UBa2K3O6 (C2/m) by r2SCAN+U => effective mass of electrons 2.90 mₑ
PbRb2GeI6 (Fm-3m) by r2SCAN+rVV10 => effective mass of electrons 0.18 mₑ
C14H14N4O4Zn (Cc) by r2SCAN+rVV10 => effective mass of electrons 2.30 mₑ
Mn2Ac2O3Se2 (I4/mmm) by r²SCAN => effective mass of electrons 1.10 mₑ
V3Tl2LiF12 (R-3m) by r2SCAN+U => effective mass of electrons 7.70 mₑ
Fe2CuO4 (P4122) by r2SCAN+U => effective mass of electrons 1.20 mₑ
KLiYF5 (P21/c) by r²SCAN => effective mass of electrons 0.68 mₑ
VTlNa2Br6 (P1) by r2SCAN+U+rVV10 => effective mass of electrons 5.10 mₑ